| Formula | Space group | System | Functional | Remark | Result |
|---|---|---|---|---|---|
| LaAg2Al2 | P4/nmm | (100) surface, 11.0 Å film | r2SCAN+D3(BJ)-ATM | - | work function 3.81 eV |
| MnCrY₂O₆ | P2₁/c, monoclinic | V_Y⁰ defect, 40-atom supercell | HSE | not the ground state | net spin moment of the cell 25 μB; largest spin moment on one atom 3.432 μB |
| ScOCl | Pmmn, orthorhombic | - | SG4 | - | calculated band gap 4.22 eV |
| Al₄Cu₂Ir | Cmmm, orthorhombic | Ag_Cu defect, 25% Ag doping | GGA-PBEsol | - | density of states within about 0.4 eV of the Fermi level 0.232 states/eV per atom |